When the reaction Ti-O + H2S → Ti-SH + H-O of one molecule with one Ti-O bond in TiO2 in non-crystalline form (at one 2.08 Å bond picked for a low transition state and for a low product, with the attacked Ti bonded to 5 O, and the leaving O to 2 Ti at an angle of 143° to the bond) is calculated with rev-vdW-DF2 on r2SCAN+rVV10 geometries (remark: the same calculation in r2SCAN+rVV10 missed its lab check on reaction energies; a learned potential made the glass; other bonds change too; the search is unsure in glasses with a metal; the attacked bond doesn't fully break; includes a lasting rearrangement of the glass), the energy of reaction from the separated gas molecule and glass, negative when energetically favored is 0.07 eV.